Computed values

[r2SCAN+rVV10] (11-20) surface of α-AlF3, ligand transfer F* + SiCl4 → Cl* + SiFCl3, which hands Cl to a top Al atom (originally bonded to 5 F), 1.39 nm² cell (remark: not checked against measurements): energy of the most strongly bound state found (relative to the separated reactants) = -1.24 eV, reaction energy (from the most strongly bound state found to the separated products) = 0.97 eV
[RPBE//r2SCAN+rVV10] fluorinated alpha-Al2O3(0001), 10.2 F/nm², ligand transfer F* + GaCl3 → Cl* + GaFCl2, which hands Cl to a top Al atom (originally bonded to 2 O and 2 F), 1.37 nm² cell (remark: not checked against measurements; the starting site has a lower form): energy of the most strongly bound state found (relative to the separated reactants) = -0.24 eV, reaction energy (from the most strongly bound state found to the separated products) = 0.82 eV